crystal & space group & functional & formation energy referenced to the I-4 phases of CuHg2BS4 and CuHg2BSe4 [meV per atom] \\
\hline
CuHg2BSeS3 & No. 1 & PET-MAD-S 1.6+D3(BJ) (machine-learned potential) & 0.442 \\